DFT results

crystal, case, theory, bond length from Cu to the ligand's amide N [Å], shortest bond length from Cu to water [Å], longest bond length from Cu to water [Å]
aqueous [Cu(H2NSO3)(H2O)3], "roughly tetrahedral, singlet, ligand bound by 1 amide N; ligand, in any protonation state: sulfamate", B3LYP-D4/C-PCM with no outer waters, 2.032, 2.045, 2.314